{"compound": "film of Cu (001) on ZrO2 (001) (baddeleyite type)", "method": "r2SCAN+rVV10", "remark": "this method failed a lab check: a work of adhesion's change between two substrates", "ideal work of separation [J m-2]": 1.20, "interfacial work of adhesion (bounded above by 2γ of the metal) [J m-2]": 1.20, "contact angle [deg]": 114, "experimental value": "Cu on ZrO2: work of adhesion = 0.65 J/m² (liquid metal)"}
{"compound": "Ag (110) (Fm-3m) on a SrGa4O7 (110) (C2/c) substrate", "method": "r2SCAN+rVV10", "remark": "this method failed a lab check: work of separation", "ideal work of separation [J m-2]": 1.25}
{"compound": "FeNi3 (110) (Pm-3m) on a DyH2 (110) (Fm-3m) substrate", "method": "r2SCAN+rVV10", "ideal work of separation [J m-2]": 3.41, "smallest cross-interface atomic separation [Å]": 1.64, "work function of the film minus that of the substrate [eV]": 2.51}
{"compound": "Hf (10-11) (P63/mmc) on an Ag2GeS3 (010) (Cmc21) substrate", "method": "r2SCAN+rVV10", "remark": "this method failed a lab check: work of separation", "ideal work of separation [J m-2]": 3.68}
{"compound": "Al2O3 (01-12) (R-3c) on a TiO2 (100) (P42/mnm) substrate", "method": "r2SCAN+rVV10", "ideal work of separation [J m-2]": 1.61, "smallest cross-interface atomic separation [Å]": 1.82, "interface dipole [eV]": -0.792}
{"compound": "Pt (100) (Fm-3m) on a NiAs (10-11) (P63/mmc) substrate, coincidence cell 3", "method": "r2SCAN+rVV10", "ideal work of separation [J m-2]": 3.42, "smallest cross-interface atomic separation [Å]": 2.39, "work function of the film minus that of the substrate [eV]": 1.15}
{"compound": "NbTe4 (110) (P4/mcc) on a Ca3SiO (100) (Pnma) substrate", "method": "r2SCAN+rVV10", "remark": "this method failed a lab check: work of separation", "ideal work of separation [J m-2]": 1.53}
{"compound": "SmSI (0001) (R-3m) on a SnO2 (100) (P42/mnm) substrate", "method": "r2SCAN+rVV10", "ideal work of separation [J m-2]": 0.190, "smallest cross-interface atomic separation [Å]": 3.17, "interface dipole [eV]": -0.271}
{"compound": "Ag (100) (Fm-3m) on an Y3Al5O12 (100) (Ia-3d) substrate, coincidence cell 3", "method": "r2SCAN+rVV10", "remark": "this method failed a lab check: work of separation", "ideal work of separation [J m-2]": 0.882}
{"compound": "Co2MnGa (100) (Fm-3m) on a Pt2Si3 (10-10) (P63/mmc) substrate, coincidence cell 2", "method": "r2SCAN+rVV10", "ideal work of separation [J m-2]": 3.44, "smallest cross-interface atomic separation [Å]": 2.18, "work function of the film minus that of the substrate [eV]": -0.584}
{"compound": "K2Te (110) (Fm-3m) on a CuInS2 (110) (I-42d) substrate", "method": "r2SCAN+rVV10", "ideal work of separation [J m-2]": 0.751, "smallest cross-interface atomic separation [Å]": 2.84, "interface dipole [eV]": -2.08}
{"compound": "Ta3IrSe8 (2L)", "method": "r2SCAN+rVV10", "remark": "this method failed a lab check: work of separation", "W_sep [J m-2]": 0.337}
{"compound": "InAs (110) (F-43m) on a Rb2PbCl6 (110) (Fm-3m) substrate", "method": "r2SCAN+rVV10", "ideal work of separation [J m-2]": 0.798, "smallest cross-interface atomic separation [Å]": 2.23, "interface dipole [eV]": -1.15}
{"compound": "Nb (110) (Im-3m) on a ThSiO4 (110) (I41/amd) substrate", "method": "r2SCAN+rVV10", "remark": "this method failed a lab check: work of separation", "ideal work of separation [J m-2]": 1.71}
{"compound": "CuAlO2 (10-10) (P63/mmc) on a BaWO4 (001) (I41/a) substrate", "method": "r2SCAN+rVV10", "ideal work of separation [J m-2]": 0.538, "smallest cross-interface atomic separation [Å]": 2.02, "interface dipole [eV]": 1.30}
{"compound": "Ta3AlC2 (0001) (P63/mmc) on a MoO2 (100) (P42/mnm) substrate", "method": "r2SCAN+rVV10", "ideal work of separation [J m-2]": 3.74, "smallest cross-interface atomic separation [Å]": 1.95, "work function of the film minus that of the substrate [eV]": -1.23}
{"compound": "BaTe (100) (Fm-3m) on a SnO2 (100) (P42/mnm) substrate", "method": "r2SCAN+rVV10", "ideal work of separation [J m-2]": 0.885, "smallest cross-interface atomic separation [Å]": 2.56, "interface dipole [eV]": -1.89}
{"compound": "SrRuO3 (010) (Pnma) on a CuBSe2 (101) (I-42d) substrate", "method": "r2SCAN+rVV10", "remark": "this method failed a lab check: work of separation", "ideal work of separation [J m-2]": 1.31}
{"compound": "film of Ni (111) on SiO2 (110) (rutile type)", "method": "r2SCAN+rVV10", "remark": "this method failed a lab check: a work of adhesion's change between two substrates", "ideal work of separation [J m-2]": 1.12, "interfacial work of adhesion (bounded above by 2γ of the metal) [J m-2]": 1.12, "contact angle [deg]": 123, "experimental value": "Ni on SiO2: work of adhesion = 1.02 J/m² (liquid metal, sessile drop)"}
{"compound": "K2PdCl6 (111) (Fm-3m) on a MoTe2 (0001) (P63/mmc) substrate", "method": "r2SCAN+rVV10", "ideal work of separation [J m-2]": 0.290, "smallest cross-interface atomic separation [Å]": 3.71, "interface dipole [eV]": 0.978}
{"compound": "Ag (100) (Fm-3m) on an Al (100) (Fm-3m) substrate, coincidence cell 4", "method": "r2SCAN+rVV10", "ideal work of separation [J m-2]": 2.06, "smallest cross-interface atomic separation [Å]": 2.56, "work function of the film minus that of the substrate [eV]": -0.0868}
{"compound": "ZrO2 (110) (Fm-3m) on a SrMg2As2 (10-11) (P-3m1) substrate", "method": "r2SCAN+rVV10", "ideal work of separation [J m-2]": 0.951, "smallest cross-interface atomic separation [Å]": 1.95, "interface dipole [eV]": -0.258}
{"compound": "CuS2 (100) (Pa-3) on a PbZrO3 (001) (Pbam) substrate", "method": "r2SCAN+rVV10", "remark": "this method failed a lab check: work of separation", "ideal work of separation [J m-2]": 0.663}
{"compound": "TmMg (110) (Pm-3m) on a TaN (100) (Fm-3m) substrate", "method": "r2SCAN+rVV10", "ideal work of separation [J m-2]": 2.79, "smallest cross-interface atomic separation [Å]": 2.20, "work function of the film minus that of the substrate [eV]": 0.863}